First-principles data

LAK on r2SCAN geometries gives an In atom (bonded to 5 O; to 6 O without the defect; 2.52 Å from the defect) at interstitial H (charge -1; as a hydroxyl; nearest metals Zn at 2.4 Å, In at 2.5 Å, In at 2.5 Å, In at 2.6 Å and Ga at 2.9 Å) in low-density amorphous InGaZnO$_{4}$ (5.53 g/cm³) (remark: such values missed their lab check, which had only other elements; a learned potential made the glass; it may ionize in a larger cell; metals trap two of the electrons, and in HSE06 such forms are almost never as stable as charge +1) a ¹¹⁵In quadrupolar coupling constant C_Q of 280 MHz.
r2SCAN predicts that an In atom (bonded to 5 O at 2.02 to 2.29 Å) in amorphous phase of In-Ga-Zn-O with 2:2:1 cation stoichiometry (quenched structure 1, no defects) (remark: such values missed their lab check, which had only other elements; a learned potential made the glass) has a ¹¹⁵In quadrupolar coupling constant C_Q of -189 MHz and an EFG asymmetry parameter η of 0.72.